DFT results

## bare silicon (001) surface with a 2×1 reconstruction, band of the rock of GeH3 bonded to Ge (2 modes per cell) at the reacting site after the step GeH4(g) → GeH3* + H* (at neighbouring atoms of two dimers in one row (bare Si and bare Ge)), supercell cross-section 2.4 nm²
DFT-PBEsol results
remark: the product may have lower forms
ω_harm (intensity-weighted mean): 443 cm⁻¹

## a-SiO2 surface at a coverage of 4.1 OH/nm², band of the bend of OH bonded to Si (the highest in wavenumber of 3 such; one mode per cell) at the reacting site after the step O-H* + SiMe3Cl → O-SiMe3* + HCl, supercell cross-section 1.5 nm²
rev-vdW-DF2 results
remark: such values missed their lab check in r2SCAN+rVV10; one small patch, and a learned potential made the glass; the product may have lower forms
vibrational frequency in the harmonic approximation: 1150 cm⁻¹